First-principles data

KNaSO₄ in Cmcm, No. 63 by r²SCAN => enthalpy of formation -1.99 eV/atom
KNaCa2Cl6 in R3 by r²SCAN => mass density 2.09 g/cm3, energy above the convex hull of competing phases 19 meV atom⁻¹, cohesive energy 3.90 eV/atom
beta′-AgZn by PBEsol, fully quasi-harmonic => mean linear thermal expansion coefficient at 300 K (full QHA, PBEsol) 26.5 10⁻⁶/K
Zn₆SnO₈ in Fm-3m, No. 225 by HSE => HSE06 conduction-band complexity factor 1.0, n-type DOS effective mass md* at the HSE06 level 0.25 m_0, me* (HSE06, lightest direction) 0.25 m_0, largest principal electron effective mass (HSE06) 0.25 m_0, assured n-type complexity factor calculated with the HSE06 hybrid functional 1.0, assured electron DOS mass mde calculated with the HSE06 hybrid functional 0.25 m_0